compound	symmetry	method	shear modulus G [GPa]	E-modulus [GPa]
Sr2Zn7Al	P-4m2	r²SCAN	28	71